DFT results

compound & functional & remark & formation energy ΔE$_{f}$ with respect to gaseous H$_{2}$O and H$_{2}$ [eV] \\
\hline
OH adsorbed on Mo(110) & r2SCAN+rVV10//rev-vdW-DF2 & the same calculation in rev-vdW-DF2 missed its lab check & -1.56 \\